Calculated properties

Ru self-diffusion along the (21-31) twin boundary in hcp Ru by DFT-r2SCAN (remark: this method missed its lab check) => Ru vacancy formation energy 1.42 eV, Ru self-interstitial formation energy 1.77 eV